DFT (r2SCAN) run on low-density a-InGaZnO4 (ρ = 4.75 g/cm³), Ga atom (bonded to 4 O; 3.99 Å from the defect) at an O vacancy (charge +2; the missing O was bonded to 1 Ga and 2 Zn; nearest metals Ga at 2.5 Å, Zn at 2.8 Å, Zn at 2.9 Å, In at 3.0 Å and Ga at 3.7 Å) (remark: not checked against measurements; a learned potential made the glass; without the cell's charged background, about 0.2 eV higher per unit of positive charge; with the core hole its sign may differ) finished: ΔEB(Ga 1s, initial state) with respect to the pristine-film Ga average = 0.05 eV, ΔEB(Ga 1s, initial state) with respect to the same site in the defect-free cell = 0.01 eV